Calculated properties

amorphous InZnO_x (In/Zn = 1/5), Zn atom (with a share of the trapped electrons; neighbours O at 1.92, 2.01 and 2.01 Å; nearest metal In at 2.52 Å; 1.91 Å from the defect) at an O vacancy with one H 3.5 Å away (charge -1; as H on metal; the missing O was bonded to 1 In and 3 Zn; the metals nearest to the vacant site are In at 1.6 Å, Zn at 1.9 Å, Zn at 2.6 Å, Zn at 2.6 Å and Zn at 3.0 Å) by LAK on r²SCAN geometries (remark: such values missed their lab check; a learned potential made the glass; metals trap two of the electrons, and in HSE06 such forms are almost never as stable as charge +1; includes a lasting rearrangement of the glass; the sign means little, as η is near 1) => ⁶⁷Zn NMR quadrupolar coupling parameter C_Q 13.4 MHz, EFG asymmetry parameter η 0.91
AlN (aluminum nitride), Mg–Si complex (Mg(Al)–Si(Al)), C1 geometry, q = 0 by RPBE at r²SCAN's lattice => mean Si–N distance (defect Si to 4 N neighbours) 1.776 Å
GaAs (gallium arsenide) in F-43m, No. 216, germanium on the arsenic sublattice at the As-core Lomer dislocation, Burgers vector 1/2⟨110⟩, line along ⟨110⟩, glide plane (001), core structure: 5/7 ring, one defect per 16.0 Å of line by HSE06 on r²SCAN geometries (remark: the same calculation in r2SCAN missed its lab check in Si; includes the potential of a charged line, which depends on the cell; the crystal between the cell's cores is strongly sheared) => segregation energy to the dislocation with EF at VBM + 0.28 eV, sign chosen so that positive means attraction 0.78 eV, segregation energy to the dislocation with EF at VBM + 0.69 eV, sign chosen so that positive means attraction 0.78 eV
polar orthorhombic (Pca21) ZrO2 with La on 6.25% of the cation sites and Ta on 6.25% of the cation sites, (001) film at -2% biaxial strain, one quasi-random Zr28La2Ta2O64 cell, uniform polarization reversal through the tetragonal structure by DFT-PBEsol (remark: not checked against measurements) => transition-state energy for polarization switching, relative to the initial polar state 26.3 meV per formula unit, energy difference between the reversed and initial states at fixed dopant positions -6.9 meV per formula unit, Psp (half the switching charge along c) 57.1 μC/cm²
Ti(N(CH3)2)Cl2(ad) → TiCl2(ad) + N(CH3)2(ad) on Ti5Si3(0001) (Si/Ti termination) by rev-vdW-DF2 (remark: this method missed its lab check; the program warned about an electronic state) => activation energy from the adsorbed reactant 0.58 eV
reaction of MoO2Cl2 with CH3CH2OH to form MoO2(CH3CH2O)Cl and HCl in the gas phase by PBE0-D3(BJ)//ωB97X-D3(BJ) (remark: the same calculation in ωB97M-V missed its lab check on activation energies) => enthalpic barrier at 298 K from infinitely separated reactants along the singlet reaction path 17.4 kJ mol⁻¹
the reaction NiN* → Ni* + N* on Al-terminated Ni2Al3(10-11) by rev-vdW-DF2 (remark: this method puts whole depositions too far uphill) => surface reaction energy ΔE, each adsorbate in its own cell -1.70 eV
InAl3P4 (indium aluminum phosphide) in P-43m, No. 215, substitutional Ti impurity at the In site (Ti(In)), atomically ordered alloy by r²SCAN with HSE06 band edges (remark: such peaks were too low in GaN; this method missed its lab check on levels) => Eem (radiative h⁺ capture, initial charge 0) 1.05 eV
a-InGaZnO (In:Ga:Zn = 2:3:1), O atom (bonded to 2 In and 1 Ga; 3.96 Å from the defect) at an O vacancy holding one H (charge +1; as H on metal; the missing O was bonded to 1 In and 2 Ga; nearest metals Ga at 1.8 Å, In at 1.9 Å, Ga at 2.8 Å, Ga at 3.3 Å and Ga at 3.4 Å) by DFT (r2SCAN) (remark: such values missed their lab check; a learned potential made the glass) => ¹⁷O quadrupolar coupling constant C_Q 5.05 MHz, EFG asymmetry parameter η 0.01
nitrogen interstitial near the heterointerface of an amorphous Al2O3 film on amorphous InGa3Zn2O8, 0.7 Å into the amorphous InGa3Zn2O8 from interface 2, bonded to 1 In + 2 O at charge +3, bonded to 1 Ga + 1 O + 2 Zn at charge -1 by DFT (r2SCAN) (remark: one site in one model; shallow levels aren't counted; includes a wider rearrangement of the stack; a more oxidized form may be more stable) => stable charge state at the VBM of amorphous InGa3Zn2O8 3 e, stable charge state with the Fermi level at the conduction band minimum of a-InGa3Zn2O8 0.00 e
bare Ru(0001), intact adsorbed Cr(CO)6, coverage 0.99 per nm² by r²SCAN on r²SCAN+rVV10 geometries (remark: at best metastable, as a reacted form is lower) => work function after adsorption 5.22 eV
single W adatom on the Mo(110) surface whose outermost layer is one-quarter Ag by r²SCAN+rVV10 (remark: this method missed its lab check on metal adatoms; the adatom is metastable, as it's lower once it enters or rearranges the surface; the added element's arrangement is assumed) => adsorption energy relative to the free atom (negative = bound) -6.513 eV
H-covered Ge(001)-2×1, reaction BCl3(g) + H* → BCl2* + HCl(g) (exchange with a surface group; the two bonds swap partners) at a surface Sn atom next to Ge, 2.56 nm² cell by transition-state theory on ωB97M-V//r²SCAN+rVV10 (remark: not checked against measurements) => log rate (base 10, s⁻¹ per free site) with the gas at 1 Torr as the initial state, at 300 °C -9.9, log rate (base 10, s⁻¹ per free site) with the gas at 1 Torr as the initial state, at 400 °C -8.0, log rate (base 10, s⁻¹ per free site) with the gas at 1 Torr as the initial state, at 500 °C -6.6, log10[k(300 °C)/s⁻¹], starting from the adsorbed state -1.0, log10[k(400 °C)/s⁻¹], starting from the adsorbed state 1.1, log10[k(500 °C)/s⁻¹], starting from the adsorbed state 2.7
amorphous InGaO_x (In/Ga = 2/1), O atom (bonded to 4 In; 2.36 Å from the defect) at interstitial H (charge -1; as a hydroxyl; nearest metals In at 2.4 Å, In at 2.5 Å, In at 2.5 Å, In at 2.9 Å and Ga at 3.2 Å) by DFT (r2SCAN) (remark: such values missed their lab check; a learned potential made the glass; it may ionize in a larger cell; metals trap two of the electrons, and in HSE06 such forms are almost never as stable as charge +1; includes a lasting rearrangement of the glass; the sign means little, as η is near 1) => ¹⁷O quadrupolar coupling constant C_Q -2.59 MHz, EFG asymmetry parameter η 0.99
Si, Pt–C complex (Pt(Si)–C(i)), total magnetic moment 0 μB for q = 0 and 1 μB for q = -1, metastable configuration at q = 0 by DD-r²SCAN (remark: the same atoms are lower as another defect; a lower electronic state was found; such values missed their lab check) => vertical emission energy for radiative electron capture at charge state 0 0.40 eV, vertical absorption energy for exciting an electron from the defect at charge -1 to the conduction band 1.05 eV, vertical emission energy for recombination of a valence band hole with the defect in charge state -1 0.10 eV, vertical photoionization energy for hole emission from charge state 0 0.75 eV
Ti at the Cu(111)/h-BN interface (coherent, 2 BN layers), solute coverage 1 atom per 0.66 nm², 1:1 coincidence cell, 0° rotation, BN strained 0.7% and 0.7% by r²SCAN+rVV10 (remark: the same calculation in r2SCAN missed its lab check; an idealized interface, with no sites tried inside the BN; includes a transfer of charge that parted faces wouldn't have) => solute-induced change in the work of separation per solute atom in the Rice-Wang model, solute on the BN side after fracture (negative = embrittling) 3.83 eV, change in ideal work of separation per unit area on solute segregation, solute remaining on the BN surface 0.93 J/m2
a-InGaZnO (In:Ga:Zn = 3:2:1), Ga atom (bonded to 5 O; 3.65 Å from the defect) at an O vacancy holding one H (charge -1; as H on metal; the missing O was bonded to 2 In and 2 Ga; nearest metals Ga at 1.6 Å, In at 2.1 Å, Ga at 2.2 Å, In at 2.8 Å and Zn at 3.4 Å) by DFT (r2SCAN) (remark: not checked against measurements; a learned potential made the glass; it may ionize in a larger cell; metals trap two of the electrons, and in HSE06 such forms are almost never as stable as charge +1; without the cell's charged background, about 0.2 eV higher per unit of positive charge; with the core hole its sign may differ) => initial-state ΔBE(Ga 1s) vs. the Ga mean in the defect-free film 0.27 eV, Ga 1s BE shift (initial state only, same atom, defective minus pristine) 0.01 eV
Co in P6_3/mmc, No. 194, tensile axis ∥ [2-1-13], all other σij = 0 by DFT-PBEsol (remark: not checked against measurements; in PBEsol an instability sets in before the peak) => ε_eng at peak tensile stress 10.6 %
isolated GaN(0001) slab of 6 cation planes built from the P6_3mc wurtzite phase, 2×2 slab, positive and negative faces covered with OH⁻ and H⁺, respectively, at 3 per 35 Å² each by PBEsol on r²SCAN+rVV10 geometries (remark: not checked against measurements) => E_surf (mean of both faces, relative to the crystal and free H2O at 0 K) 0.2 J/m2, energy relative to bulk wurtzite (P63mc) and isolated H2O at 0 K 43.9 meV per cation
aqueous [CrO2(C3H3O4)(OH)], tetrahedral, singlet, ligand bound by 1 carboxyl O, protonated at carboxyl O; ligand, in any protonation state: malonate by B3LYP-D4/C-PCM with no outer waters => Cr–O coordination distance for the bound carboxyl group 1.793 Å, d(Cr–O_oxo) 1.559 Å, length of the Cr–O(H) bond 1.729 Å
zircon-type ZrSiO4, F–N complex (F(O)–N(O)), charge +1, spin 1/2, about Cs symmetry, nucleus: O with 1 Si at 1.63 Å and 2 Zr at 2.12 to 2.30 Å, 2.78 Å from the atom with the most spin, mean of 2 alike by PBEsol on HSE06 geometries => ¹⁷O hyperfine coupling (Axx + Ayy + Azz)/3 -8.90 MHz, uniaxial hyperfine constant b of the oxygen-17 nucleus (A∥ = a + 2b) -5.88 MHz, ¹⁷O quadrupolar coupling constant CQ -2.35 MHz, atomic spin population (Voronoi partitioning) 0.036 electrons
β-Si3N4(0001) slab with 6.0 NH2 and 6.0 NH surface sites per nm², reaction N-AlMe(NH2)* + NH3 → N-Al(NH2)2* + CH4 (co-reactant's ligand exchange; following N-H* + AlMe3 → N-AlMe2* + CH4 and then N-AlMe2* + NH3 → N-AlMe(NH2)* + CH4; the grafted Al is bonded to one N and two NH2 of the surface), lateral cell size 1.50 nm² by r²SCAN+rVV10 => calculated E_LUMO − E_HOMO of the thin slab before the step (surface states counted) 3.71 eV, calculated gap between the highest occupied and lowest unoccupied levels of the reacted thin slab (surface states included, any gaseous product removed) 3.64 eV
(100) surface of HfF4, ligand transfer F* + WCl6 → Cl* + WFCl5, which hands Cl to a top Hf atom (originally bonded to 6 F), A = 1.52 nm² per surface cell by transition-state theory on r²SCAN+rVV10 (remark: this method missed its lab check on barriers) => lg(r/s⁻¹) per free surface site at 150 °C, starting from the gas at a pressure of 1 Torr 0.2, lg(r/s⁻¹) per free surface site at 250 °C, starting from the gas at a pressure of 1 Torr 0.2, lg(r/s⁻¹) per free surface site at 350 °C, starting from the gas at a pressure of 1 Torr 0.2, log10 of the kinetic constant in s⁻¹ for the adsorbed molecule passing over the barrier at 150 °C 2.6, log10 of the kinetic constant in s⁻¹ for the adsorbed molecule passing over the barrier at 250 °C 4.5, log10 of the kinetic constant in s⁻¹ for the adsorbed molecule passing over the barrier at 350 °C 5.7
AlH(CH3) adsorbed on the Ni-precovered (22.4 nm⁻²), Al/Ni-terminated (110) surface of NiAl, lateral cell area: 0.94 nm² by RPBE//rev-vdW-DF2 (remark: the same calculation in rev-vdW-DF2 missed its lab check on clean surfaces; an adsorbed state may be short-lived) => formation energy from bulk Al and gaseous CH4 -0.82 eV, ΔΔE_ads vs. clean surface (positive = weaker binding) -0.71 eV
gaseous Sb(SiMe3)2, name: bis(trimethylsilyl)antimony by G0W0@ωB97X-D3(BJ)//ωB97X-D3(BJ) (remark: not checked against measurements) => binding energy of the occupied level numbered 1 from the HOMO, degenerate sets counted once 7.7 eV, binding energy of the occupied level numbered 2 from the HOMO, degenerate sets counted once 8.1 eV, binding energy of the occupied level numbered 3 from the HOMO, degenerate sets counted once 8.4 eV, binding energy of the occupied level numbered 4 from the HOMO, degenerate sets counted once 8.8 eV, binding energy of the occupied level numbered 5 from the HOMO, degenerate sets counted once 9.0 eV, binding energy of the occupied level numbered 6 from the HOMO, degenerate sets counted once 10.9 eV
SnO2 (tin oxide) in P4_2/mnm, No. 136, rutile-type lattice, shear plane (010), shear direction [001], with relaxation of all other stresses by DFT (r2SCAN) => strain normal to the shear plane at 42% shear strain 3.0 %, strain normal to the shear plane at 43.8% shear strain 3.3 %, strain normal to the shear plane at 45.5% shear strain 3.7 %, strain normal to the shear plane at 47.2% shear strain 4.2 %, strain normal to the shear plane at 49% shear strain 4.9 %
monoclinic HfO2, Ca–vacancy complex (Ca(Hf)–V(O)), most stable geometry for each charge state by DD-r²SCAN (remark: its two charges lie on unlike sites or axes; not checked against measurements) => double acceptor level (1-/2-) above Ev 5.48 eV, pressure dependence of the (-1/-2) level above EV, d(ET − EV)/dP 5 meV/GPa, pressure derivative of the (-1/-2) level depth below the conduction-band minimum 3 meV/GPa
antiparallel AbC BaaB stacking of a GaSe-prototype AlS layer on a PtS2 layer, stacking written from the bottom layer up, anion sites capitalized, lattice mismatch fully accommodated by strain by rev-vdW-DF2 with spin-orbit coupling (remark: not checked against measurements) => VBM energy at 0.30 of the way from Γ to K, with the vacuum level above the slab set to zero -6.052 eV, projected weight of the highest-energy valence band state on layer 1 from the bottom 66 %, projected weight of the highest-energy valence band state on layer 2 from the bottom 34 %, CB minimum w.r.t. the vacuum above the top surface (k at 0.46 of Γ→M) -4.621 eV, projected weight of the lowest-energy conduction band state on layer 1 from the bottom 98 %, projected weight of the lowest-energy conduction band state on layer 2 from the bottom 2 %
otherwise H-terminated Ge(001)-(2×1), reaction C3H7* → H* + C3H6(g) (β-hydride elimination; the group's β H atom goes to the Ge atom that bore the alkyl) at the two atoms of one dimer (Ge-C3H7 and Ge-H), lateral cell area of 2.56 nm² by r²SCAN+rVV10 => zero-point vibrational energy correction to the barrier height -0.19 eV, ZPE(separated products) − ZPE(initial state) -0.19 eV
BaTiO3 in P4mm, tetragonal perovskite structure, in tension along [111], other stresses relaxed by RPBE (remark: the same calculation in r2SCAN missed its lab check; in r2SCAN the structure is unstable, or nearly so, even before it's strained; the structure may change to another form before the highest stress; earlier instabilities weren't tested) => tensile σ_ideal (first true-stress peak) 6.05 GPa
amorphous InZnO_x (In/Zn = 5/1), O atom (neighbours Zn at 1.94 Å (which has 4 O), In at 2.05 Å (5 O), In at 2.20 Å (6 O), In at 2.27 Å (6 O)), pristine, quenched model 7 by r²SCAN ΔSCF (remark: not checked against measurements; a learned potential made the glass) => oxygen 1s core-level binding energy minus its mean value in the film without defects 0.00 eV
clean Ir(111), band of the symmetric Si-F stretch of F bonded to Si (one mode per cell) at the reacting site before the step F* + SiF3* → SiF4 (earlier: SiF4 dissociates at its bond to F), A_cell = 1.0 nm² by DFT-PBEsol => mean length of the bonds involved in the stretch 1.603 Å